{"formula": "dication [Co(NH3)(H2O)5]²⁺ in water", "case": "octahedral, S = 3/2", "xc": "ωB97M-V/SMD//B3LYP-D4 with no outer waters", "Co–N(ammine) Wiberg bond order": 0.23, "min. Co–O(aqua) Wiberg bond order (WBO)": 0.15, "highest Wiberg bond index (WBI) between Co and a coordinated water molecule": 0.16}